| compound | space group | theory | result | measured |
|---|---|---|---|---|
| HgY2O4 | P-3m1, #164 | HSE06 | calculated Eg^dir 3.84 eV | - |
| zinc selenide | P-3m1, #164 | r2SCAN+rVV10 | calculated Eg^dir 1.91 eV | ZnSe (sphalerite, F-43m): band gap 2.58 eV (at Γ) |
| indium tellurate | P42/mnm, #136 | HSE06+D3 | calculated Eg^dir 2.75 eV; calculated density 6.93 g cm⁻³; energy relative to competing phases 24 meV per atom | - |
| γ-stannous fluoride | - | HSE06 | calculated Eg^dir 4.86 eV | - |
| LiAlH4 | I41/a | HSE06 | calculated Eg^dir 5.02 eV | - |
| BiLiO2 | Ibam, #72 | HSE06 | calculated Eg^dir 3.20 eV | - |
| KGeI3 | R-3 | optB86b-vdW | calculated Eg^dir 2.83 eV | - |
| sodium hexachlorohafnate | R-3, #148 | HSE06 | calculated Eg^dir 5.57 eV | - |
| magnesium hexafluorotitanate | R-3, #148 | HSE06 | calculated Eg^dir 7.05 eV | - |
| AlTl2F5 | P4/mmm, #123 | HSE06 | calculated Eg^dir 5.08 eV | - |
| Ba2Na6K4O7 | P-3m1, #164 | r2SCAN | calculated Eg^dir 2.67 eV | - |
| CaPo | Fm-3m | HSE06 | calculated Eg^dir 2.48 eV | - |
| BiAsO4 | I41/a | HSE06 | calculated Eg^dir 4.58 eV | - |
| V2ScLuO8 | I-4m2, #119 | HSE06 | calculated Eg^dir 4.30 eV | - |
| La3SbS3 | P213, #198 | HSE06 | calculated Eg^dir 1.49 eV | - |
| YCsO2 | P63/mmc, #194 | r2SCAN+rVV10 | calculated Eg^dir 3.57 eV | - |